Computed values

Co5Ni4 [I4/mmm] / BEEF-vdW / density of states within about 0.4 eV of the Fermi energy 1.063 states/eV per atom / DOS spin polarization near EF -66.84 % / highest spin moment of any atom 1.660 μB
monoclinic SrCa2Zn9 [C2/m], mercury incorporated on the zinc sublattice (site 3 of 3), sublattice concentration 1/27 / r2SCAN+SOC / density of states within about 0.4 eV of the Fermi energy 0.391 states/eV per atom
tetragonal In3Sn [P4/mmm], lead incorporated on the tin sublattice, sublattice concentration 1/8 / r²SCAN / density of states within about 0.4 eV of the Fermi energy 0.469 states/eV per atom
monoclinic La2AgSi [P2_1/m] / r2SCAN+SOC / density of states within about 0.4 eV of the Fermi energy 0.908 states/eV per atom
Y2AuP2O [C2/m] / SG4 / density of states within about 0.4 eV of the Fermi energy 0.116 states/eV per atom
Sn4S3Se2Te3 [P3m1] / r²SCAN / density of states within about 0.4 eV of the Fermi energy 0.226 states/eV per atom
ZrMoS4 [P-3m1] / LDA / density of states within about 0.4 eV of the Fermi energy 0.240 states/eV per atom
RhPd8 [I4/mmm] / HSE / density of states within about 0.4 eV of the Fermi energy 1.252 states/eV per atom